1. elementary step CH3CHNCH3* + * → CH3CNCH3* + H* on Cu(111): optB88-vdW//rev-vdW-DF2 (remark: not checked against measurements) reaction energy (each species adsorbed separately) 0.42 eV
2. fluorinated alpha-Al2O3(0001) with 15.3 bridging F/nm², following adsorption of 4.4 HF/nm², removal of one surface atom as AlF3(g), cell area 1.37 nm²: RPBE//r2SCAN+rVV10 (remark: not checked against measurements; a rebuilt layer, which a real surface needn't reach; an upper bound) removal energy (at the easiest site found, with any ligands taken from the surface) 1.91 eV
3. amorphous InGaZnO4 with a low mass density of 4.75 g cm⁻³, In atom (neighbours O at 2.05, 2.07, 2.09 and 2.10 Å; nearest metal Ga at 3.17 Å; 4.37 Å from the defect) at an O vacancy (charge +1; the missing O was bonded to 1 In and 2 Ga; nearest metals In at 1.7 Å, Ga at 1.8 Å, Ga at 2.3 Å, Ga at 3.2 Å and Ga at 3.6 Å): LAK on r2SCAN geometries (remark: not checked against measurements; a learned potential made the glass; the isotropic part lacks core polarization; this form is never the stable one in HSE06) isotropic ¹¹⁵In hyperfine coupling 59.3 MHz, principal ¹¹⁵In hyperfine value (smallest in size) 57.2 MHz, principal ¹¹⁵In hyperfine value (middle in size) 57.3 MHz, principal ¹¹⁵In hyperfine value (largest in size) 63.6 MHz
4. OSG (SiCOH) with one methyl group per three Si atoms (modeled as Si30C10O55H30), reaction Si-CH3 + NH3 → Si-NH2 + CH4 of one molecule with one Si-CH3 bond, at a typical Si–C linkage of 1.83 Å, target Si bonded to 3 O and 1 C, leaving C to 3 H and 1 Si, with Si–C–X angles of 108°, 112° and 113°: rev-vdW-DF2 on r2SCAN+rVV10 geometries (remark: the same calculation in r2SCAN+rVV10 missed its lab check on reaction energies; the glass is a bond-switching model) reaction energy (from the free gas and the empty glass, with the by-product removed to the gas, negative if favourable) -0.60 eV
5. BCl3/α-cristobalite SiO2(101) with 4.9 F nm⁻², 0.61 intact molecules per nm²: r2SCAN+rVV10 deformation energy of the surface 0.00 eV, deformation energy of the adsorbate 0.00 eV, interaction energy of the deformed adsorbate and surface -0.35 eV, nonlocal dispersion term of the adsorption energy -0.22 eV, zero-point energy change on adsorption 0.01 eV, highest harmonic wavenumber of the adsorbate 962 cm-1
6. the reaction Ru(EtCp)2* → Ru(EtCp)* + (EtCp)* on Ru(0001): RPBE//rev-vdW-DF2 (remark: the path may rise further; only an estimate, as no saddle converged; the reactant is unbound in this method, so this means little) activation barrier from the adsorbed reactant 2.01 eV
7. diamond cubic Si, Ag-H pair (Ag_Si–H_i), μ_tot(q = -1) = 1 μB, μ_tot(q = -2) = 0 μB: r²SCAN (remark: one charge would lose its carrier to a band; this level is far from its measurements; such values missed their lab check) relaxation energy (charge -1, from the geometry of charge -2) 0.09 eV, Huang Rhys factor (charge -1, from the geometry of charge -2) 4.3, effective phonon energy (charge -1, along the -1/-2 configuration coordinate) 20 meV, relaxation energy (charge -2, from the geometry of charge -1) 0.09 eV, Huang Rhys factor (charge -2, from the geometry of charge -1) 4.4, effective phonon energy (charge -2, along the -1/-2 configuration coordinate) 20 meV
8. In-Zn-O in the amorphous phase (In:Zn at. ratio 1:2), Zn atom (bonded to 4 O; 3.55 Å from the defect) at an O vacancy holding one H (charge +1; as H on metal; the missing O was bonded to 2 In and 2 Zn; nearest metals Zn at 2.0 Å, Zn at 2.1 Å, In at 2.1 Å, In at 2.4 Å and Zn at 3.4 Å): HSE06 on r2SCAN geometries (remark: such values missed their lab check; a learned potential made the glass; the sign means little, as η is near 1) quadrupole coupling C_Q of ⁶⁷Zn 20.2 MHz
9. Al2Sc (Fd-3m), site-exchange disorder, LRO parameter 0.76, ordered = 1, random = 0: LDA on PBEsol geometries density of states at the Fermi level 0.65 states/(eV atom), energy above the perfect crystal 0.132 eV/atom
10. Li2AuSn2 (I41/amd), r2SCAN structure: r2SCAN+SOC ballistic conductance per area (across the (001) plane) 0.297 ×10¹⁵ S/m², ballistic conductance per area (across the (100) plane) 0.385 ×10¹⁵ S/m², ballistic conductance per area (across the (110) plane) 0.383 ×10¹⁵ S/m², ballistic conductance per area (across the (101) plane) 0.383 ×10¹⁵ S/m², ballistic conductance per area (across the (111) plane) 0.383 ×10¹⁵ S/m²
11. hydroxylated monoclinic HfO2(001), with 7.6 bridging OH per nm², after adsorbing 7.6 HF per nm², 1.05 nm² cell: r2SCAN+rVV10 (remark: a rebuilt layer, which a real surface needn't reach) mean Bader charge before the modification (surface O bonded to 1 H of the added atoms) -1.31 e, mean Bader charge after the modification (surface O bonded to 1 H of the added atoms) -1.27 e, mean length of the intact back bonds to Hf before the modification (surface O bonded to 1 H of the added atoms) 2.050 Å, mean length of the intact back bonds to Hf after the modification (surface O bonded to 1 H of the added atoms) 2.221 Å
12. AlCl3 on F-terminated TiN(111), with a full F layer occupying the next N layer's sites, coverage 1.08 per nm², reacted: AlFCl3 (with F from the surface, on Ti): r2SCAN+rVV10 (remark: not checked against measurements; an idealized termination; counts from the monomer, though the vapour can be largely dimers; other products may be lower) reactive adsorption energy from the gas (negative if exothermic) -0.90 eV